Simulation summary

reaction 2 Ni(CH2CHCH2)Cp(g) + SiHCl3(g) + 3 H2(g) → Ni2Si(s) + 2 CpH(g) + 2 CH3CHCH2(g) + 3 HCl(g) by ωB97M(2) with measured sublimation enthalpies and rev-vdW-DF2's formation energy of the solid (remark: the same calculation in ωB97M-V missed its lab check) → reaction enthalpy at 298 K 1.44 eV
reaction Ni(dmap)2(g) + 2 SiH3Cl(g) → NiSi(s) + 2 CH3N(CH3)CH2C(CH3)O(g) + SiCl2(g) + 4 H2(g), dmap: 1-dimethylamino-2-propoxide by CCSD(T) with measured sublimation enthalpies and rev-vdW-DF2's formation energy of the solid → reaction enthalpy at 298 K 1.63 eV
reaction MoO2Br2(g) + 2 H2(g) + 2/3 NH3(g) → Mo(s) + 1/3 N2(g) + 2 HBr(g) + 2 H2O(g) by ωB97M-V with measured sublimation enthalpies (remark: this method missed its lab check) → reaction enthalpy at 298 K -0.75 eV
reaction Cu(hfac)(vtms)(g) + 3 Al(CH3)3(g) → CuAl2(s) + Al(hfac)(CH3)2(g) + vtms(g) + 7/8 CH3CCH(g) + 35/8 CH4(g), hfac: hexafluoroacetylacetonate, vtms: vinyltrimethylsilane, SiC5H12 by ωB97M(2) with measured sublimation enthalpies and rev-vdW-DF2's formation energy of the solid (remark: the same calculation in ωB97M-V missed its lab check) → reaction enthalpy at 298 K -2.36 eV
reaction Rh(CH2CHCH2)3(g) + 21/2 H2(g) → Rh(s) + 9 CH4(g) by CCSD(T) with measured sublimation enthalpies → reaction enthalpy at 298 K -9.60 eV
reaction 2 Ru(dmbd)(CO)3(g) + 3 SiH3CH3(g) → Ru2Si3(s) + 15/2 C2H2(g) + 6 CO(g) + 23/2 H2(g), dmbd: 2,3-dimethylbutadiene by ωB97M-V with measured sublimation enthalpies and rev-vdW-DF2's formation energy of the solid (remark: this method missed its lab check) → reaction enthalpy at 298 K 18.76 eV
NiSi₂(s) formation via Ni(CH₂CHCH₂)₂(g) + 2 SiH₄(g) → NiSi₂(s) + 2 CH₃CHCH₂(g) + 3 H₂(g) by ωB97M(2) with measured sublimation enthalpies and rev-vdW-DF2's formation energy of the solid (remark: the same calculation in ωB97M-V missed its lab check) → reaction enthalpy at 298 K -1.92 eV
reaction Ta((CH3)3CN)(N(CH3)2)3(g) + 6 Al(CH3CH(CH2)CH3)3(g) → Al3Ta(s) + 3 Al(CH3CH(CH2)CH3)2(N(CH3)2)(g) + (CH3)3CNH2(g) + 5 CH3CH(CH3)CH3(g) + 7 CH3C(CH2)CH3(g) by CCSD(T) with measured sublimation enthalpies and rev-vdW-DF2's formation energy of the solid → reaction enthalpy at 298 K -0.40 eV
reaction TaBr5(g) + 13/4 SiHCl3(g) + 13/4 H2(g) → TaSi2(s) + 5/4 SiBr4(g) + 39/4 HCl(g) by ωB97M(2) with measured sublimation enthalpies and rev-vdW-DF2's formation energy of the solid (remark: the same calculation in ωB97M-V missed its lab check) → reaction enthalpy at 298 K 6.02 eV
the reaction IrF6(g) + 3 CH3CH2OH(g) → Ir(s) + 3 CH3CHO(g) + 6 HF(g) by ωB97M-V with measured sublimation enthalpies (remark: this method missed its lab check) → reaction enthalpy at 298 K -5.21 eV
reaction Ru(PF3)5(g) + 5/2 O2(g) → Ru(s) + 5 POF3(g) by ωB97M(2) with measured sublimation enthalpies (remark: the same calculation in ωB97M-V missed its lab check) → reaction enthalpy at 298 K -11.95 eV
reaction Ni(iPr-dad)2(g) + 3 Al(N(CH3)2)3(g) → NiAl3(s) + 3 HN(CH3)2(g) + 6 CH3CCH(g) + 10 HCN(g) + 31/2 H2(g), iPr-dad: 1,4-diisopropyl-1,4-diazabutadiene by ωB97M-V with measured sublimation enthalpies and rev-vdW-DF2's formation energy of the solid (remark: this method missed its lab check) → reaction enthalpy at 298 K 29.26 eV
reaction Mo(N(CH3)2)4(g) + 4 SiH3Cl(g) → MoSi2(s) + 4 CH3NCH2(g) + 2 SiCl2(g) + 8 H2(g) by CCSD(T) with measured sublimation enthalpies and rev-vdW-DF2's formation energy of the solid → reaction enthalpy at 298 K 2.92 eV
deposition of WSi₂(s) from W(CO)₆(g) and 2/3 Si₃H₈(g), releasing 6 CO(g) and 8/3 H₂(g) by ωB97M-V with measured sublimation enthalpies and rev-vdW-DF2's formation energy of the solid (remark: this method missed its lab check) → reaction enthalpy at 298 K 0.77 eV
reaction 2 CoCp2(g) + 5/2 [Al(N(CH3)2)3]2(g) + 5/2 H2(g) → Co2Al5(s) + 15 CH3NCH2(g) + 10 C2H4(g) by ωB97M(2) with measured sublimation enthalpies and rev-vdW-DF2's formation energy of the solid (remark: the same calculation in ωB97M-V missed its lab check) → reaction enthalpy at 298 K 24.78 eV
reaction 7/3 Al(CH3)3(g) + TiF4(g) → TiAl(s) + 4/3 AlF3(g) + 7/2 C2H6(g) by ωB97M(2) with measured sublimation enthalpies and rev-vdW-DF2's formation energy of the solid (remark: the same calculation in ωB97M-V missed its lab check) → reaction enthalpy at 298 K -2.43 eV
reaction NbI₅(gas) + 13/4 SiH₂Cl₂(gas) ⟶ NbSi₂(solid) + 5/4 SiI₄(gas) + 13/2 HCl(gas) by ωB97M-V with measured sublimation enthalpies and rev-vdW-DF2's formation energy of the solid (remark: this method missed its lab check) → reaction enthalpy at 298 K 1.73 eV
reaction RuCp2(g) + AlH3(N(CH3)3)(g) → RuAl(s) + 2 CpH(g) + N(CH3)3(g) + 1/2 H2(g) by CCSD(T) with measured sublimation enthalpies and rev-vdW-DF2's formation energy of the solid → reaction enthalpy at 298 K -0.65 eV
reaction Ni(Me-amd)2(g) → Ni(s) + 2 CH3NC(CH3)NCH2(g) + H2(g), Me-amd: N,N'-dimethylacetamidinate by ωB97M-V with measured sublimation enthalpies (remark: this method missed its lab check) → reaction enthalpy at 298 K 1.36 eV
reaction 2 Co(CO)3(NO)(g) + 1/2 Si2Cl6(g) + 13/2 H2(g) → Co2Si(s) + 6 CO(g) + 3 HCl(g) + 2 NH3(g) + 2 H2O(g) by ωB97M(2) with measured sublimation enthalpies and rev-vdW-DF2's formation energy of the solid (remark: the same calculation in ωB97M-V missed its lab check) → reaction enthalpy at 298 K 1.42 eV
reaction 2 RuCl4(g) + 7 [Al(CH3)2Cl]2(g) → Ru2Al3(s) + 11 Al(CH3)Cl2(g) + 17 CH3(g) by CCSD(T) with measured sublimation enthalpies and rev-vdW-DF2's formation energy of the solid → reaction enthalpy at 298 K 20.88 eV